Computed values

DFT-PBE gives InGa$_2$P$_3$ (Imm2) a lattice constant a of 3.991 Å, a lattice constant b of 11.99 Å, a lattice constant c of 5.666 Å, a density of 4.254 g/cm³ and a mean distance to the nearest neighbour of 2.412 Å.
DFT-PBEsol gives YInGa$_2$N$_4$ (R3m) a lattice constant a of 3.210 Å, a lattice constant c of 30.79 Å, a density of 7.239 g/cm³ and a mean distance to the nearest neighbour of 2.230 Å.
DFT-PBEsol predicts that Rh (Fm-3m) has a lattice constant a of 3.779 Å, a density of 12.66 g/cm³, a mean distance to the nearest neighbour of 2.672 Å, a shortest distance from Rh to its first shell of neighbours of 2.672 Å and a longest distance from Rh to its first shell of neighbours of 2.672 Å. When it is measured, a = 3.804 Å (cF4) and the density is 12.41 g/cm³ (ccp, 293 K).
DFT-PBEsol gives La2FeAlO6 (P4/mmm) a lattice constant a of 3.778 Å, a lattice constant c of 7.619 Å, a density of 6.973 g/cm³ and a mean distance to the nearest neighbour of 2.043 Å.